DFT results

Q: What does r2SCAN on HSE06 geometries give for the complex formed by Si incorporated on the B sublattice and a vacancy on the B sublattice in c-boron nitride (charge 0, spin 1, about Cs symmetry, nucleus: B with 4 N at 1.52 to 1.58 Å, 1.52 Å from the atom with the most spin)?
A: The quadrupole coupling eQVzz/h of ¹¹B is 0.38 MHz and the net spin on the atom (in its Voronoi cell) is -0.009 electrons.